DFT results

| Crystal | Space group | Case | Functional | Remark | Result |
|---|---|---|---|---|---|
| SnGaPb<sub>7</sub> | P312, trigonal | - | WC | doubtful: it includes the strain energy of another functional's geometry | mixing enthalpy with respect to P-31m Pb<sub>7</sub>Sn<sub>2</sub> and P-31m Pb<sub>7</sub>Ga<sub>2</sub> -9.527 meV per atom |
| ZnHf<sub>2</sub>Si | P2<sub>1</sub>/m, monoclinic | - | PBEsol | - | mean density of states in a window of roughly ±0.2 eV centred on E<sub>F</sub> 0.547 states/eV per atom |
| Nb<sub>2</sub>Zr<sub>3</sub>CN<sub>4</sub> | Cm, monoclinic | - | PBEsol | - | mean density of states in a window of roughly ±0.4 eV centred on E<sub>F</sub> 0.345 states/eV per atom |
| InSc<sub>2</sub>Y<sub>3</sub>N<sub>6</sub> | Cmmm, orthorhombic | - | r2SCAN+D3(BJ)-ATM | - | enthalpy of formation -1.7 eV/atom |
| ordered In<sub>0.25</sub>Al<sub>0.75</sub>Sb | I-42m, tetragonal | - | HSE06 | - | calculated max. energy gap near E<sub>F</sub> 1.597 eV; calculated energy gap between occupied and unoccupied states 1.597 eV |
| CoC<sub>4</sub>N<sub>2</sub>H<sub>4</sub>Cl<sub>2</sub> | - | P<sub>C</sub> center in a sheet, 1 out of 8 | r2SCAN | doubtful: the run may have ended in a false, metastable or unconverged electronic or spin state | calculated max. energy gap near E<sub>F</sub> 0.651 eV; calculated energy gap between occupied and unoccupied states 0.651 eV |
| WCr3Al2C2 | P3m1 | - | PBEsol+DMFT | - | maximum long-time d-shell magnetic moment in the paramagnetic phase 0.496 μB; largest unscreened (instantaneous) d-shell local moment 1.989 μB; quasi-particle mass in units of the bare band mass 1.346 |
| FePt2Ni5 | Cmmm | neutral Pt-on-Ni antisite (site 1 of 3), 32-atom cell, from the pure elements | PET-OMat-S (machine-learned potential) | - | defect formation energy 0.0 eV |